{"compound": "low-density a-InGaZnO4 model with ρ = 5.24 g·cm⁻³", "system": "Zn atom (bonded to 4 O at 1.95 to 2.07 Å), defect-free quenched configuration #1", "method": "DFT (r2SCAN)", "remark": "such values missed their lab check; a learned potential made the glass; the sign means little, as η is near 1", "⁶⁷Zn C_Q [MHz]": 16.1, "EFG tensor asymmetry": 0.99}
{"compound": "initially clean, siloxane-terminated α-quartz SiO2(0001) with 2.8 O/nm² replaced by Cl (2 Cl per O)", "system": "1.44 nm^2 surface supercell", "method": "RPBE//r²SCAN+rVV10", "remark": "a rebuilt layer, which a real surface needn't reach", "vacuum level offset between the modified and unmodified surfaces (modified minus unmodified), referenced to the bulk-like region of the slab [eV]": 0.08}